Crystal & Space group & Functional & Remark & Mixing enthalpy with respect to C2/m IrI3 and C2/m IrBr3 [meV per atom] \\
\hline
IrIBr2 & No. 5 & rev-vdW-DF2 & doubtful: it includes the strain energy of another functional's geometry & 9.196 \\